compound; symmetry; case; functional; remark; average phonon-defect scattering rate at 0.5 THz [ns⁻¹]; average phonon-defect scattering rate at 1.5 THz [ns⁻¹]
rhombohedral ZnInGaO₄; #160; substitutional Zr impurity at the Zn site, ordered host, 1×10²⁰ defects per cm³ in charge state +2, excluding free-carrier scattering; r2SCAN + T-matrix and Boltzmann transport; "this method missed its lab check on dopants that give free carriers; the defect's scattering is probably a little low; the real, disordered material conducts heat much less well"; 0.014; 1.7